First-principles data

PET-MAD-S 1.6+D3(BJ) (machine-learned potential) predicts that InGaSe2 (#156) (external pressure of 0.5 GPa) has a volume of 26.3 Å³ per atom.

PET-OMAD-S (machine-learned potential) predicts that In5GaS8 (#82) (+2% strain applied along the [110] axis) has a volume of 23.3 Å³ per atom.

GFN1-xTB (tight binding) predicts that PtCo3Si4 (#146) has a volume of 12.6 Å³ per atom.

HISS predicts that AuAgInSn3 (Pmm2) has a volume of 24.8 Å³ per atom.

WC gives Ca2MgNP (P4/mmm) a volume of 18.4 Å³ per atom.

hybrid DFT (HSE06) predicts that CaYC4 (#65) (+2% strain applied along the [001] axis) has a volume of 14.7 Å³ per atom.

GAM gives IrNiSi (P42/mmc) a volume of 13.6 Å³ per atom.

r²SCAN+rVV10 gives MgNi2AuN (P4/mmm) a volume of 11.9 Å³ per atom.

PET-OMAD-S+D3(BJ) (machine-learned potential) gives AlNbO4 (F-43m) a volume of 23.6 Å³ per atom.

DFT (r2SCAN) gives Mn2FeRu (#25) (external pressure of 4 GPa) a volume of 11.0 Å³ per atom.

PET-OMAD-S (machine-learned potential) gives Ga3AlB3N7 (#160) a volume of 8.9 Å³ per atom.

DFT (r2SCAN) gives V2Ni2PtPd (#25) (-1.5% equibiaxial strain in (100)) a volume of 12.6 Å³ per atom.